crystal	symmetry	system	theory	remark	result
CuPt-type GaAs0.5Sb0.5	-	-1.5% strain applied along the [0001] axis	PBE	-	density of states N(E) averaged over approximately E_F ± 0.2 eV 0.030 states/eV per atom; total energy per atom referenced to zero strain 2.301 meV atom⁻¹; uniaxial stress (+ tensile, − compressive) -1.579 GPa
Ba2BiNbO6	P4/mmm	at the lattice parameters of Sr2BiNbO6	LDA	-	density of states N(E) averaged over approximately E_F ± 0.2 eV 0.126 states/eV per atom
rock-salt AlAs	Fm-3m	+1.5% biaxial strain in the (001) plane	PBEsol	-	density of states N(E) averaged over approximately E_F ± 0.2 eV 0.408 states/eV per atom; Fermi-surface average of v_F 7.409 10⁵ m/s; total energy per atom referenced to zero strain 5.209 meV atom⁻¹; average in-plane normal stress (+ tensile, − compressive) 2.876 GPa
Ca3In	Fm-3m	ε_biax = -0.75% in the (111) plane	r2SCAN	-	density of states N(E) averaged over approximately E_F ± 0.2 eV 0.658 states/eV per atom; Fermi-surface average of v_F 4.225 10⁵ m/s; total energy per atom referenced to zero strain 0.751 meV atom⁻¹; average in-plane normal stress (+ tensile, − compressive) -0.524 GPa
eta-Cu2In	P63/mmc	at 10 GPa	PW91	-	density of states N(E) averaged over approximately E_F ± 0.2 eV 0.162 states/eV per atom
ordered Hf0.25Ti0.75N	Cmmm	[100], [010] shear strain component = +2.25%	PBE	-	density of states N(E) averaged over approximately E_F ± 0.2 eV 0.416 states/eV per atom
ThAu2Al2	P4/nmm	-	optB86b-vdW	-	density of states N(E) averaged over approximately E_F ± 0.2 eV 0.410 states/eV per atom
Hf2S3Te	P3m1	-	r2SCAN	-	density of states N(E) averaged over approximately E_F ± 0.2 eV 0.177 states/eV per atom
Ru3Ir	Pmm2	ε_biax = +1.5% in the (010) plane, all other strains zero	LAK	-	density of states N(E) averaged over approximately E_F ± 0.2 eV 0.813 states/eV per atom; Fermi-surface average of v_F 5.815 10⁵ m/s
Ru2AuGa	P4/mmm	-	PBEsol	-	density of states N(E) averaged over approximately E_F ± 0.2 eV 1.206 states/eV per atom; Fermi-surface average of v_F 3.296 10⁵ m/s
ScInNb2S4Se4	-	nanosheet, biaxial in-plane strain ε = +1%	rVV10	-	density of states N(E) averaged over approximately E_F ± 0.2 eV 0.161 states/eV per atom; total energy per atom referenced to zero strain 1.162 meV atom⁻¹; average in-plane stress (tensile positive) 0.519 N/m
Zr4MoN5	R-3m	-	PBE	doubtful	density of states N(E) averaged over approximately E_F ± 0.2 eV 0.465 states/eV per atom